Task: estimate the r2SCAN+rVV10 result for V replacing S in isolated single-layer 2H-MoS2 (remark: a lower bound, as the guest's own compounds aren't counted; not checked against measurements).
Answer: E^f(q = 0) at the Mo-rich limit, V chemical potential set by bulk bcc V 2.34 eV and E^f(q = 0) at the S-rich limit, V chemical potential set by bulk bcc V 3.72 eV

Task: estimate the r2SCAN+rVV10 result for Fe adatom on free-standing monolayer 2H-WS2 (remark: not checked against measurements).
Answer: formation energy of the neutral defect relative to bulk bcc Fe 3.23 eV

Task: estimate the HSE06 result for tin atom replacing tungsten next to a missing selenium atom in a free-standing 2H-WSe2 monolayer (remark: not checked against measurements).
Answer: formation energy when neutral (from α-Sn, bcc W and solid Se) 6.24 eV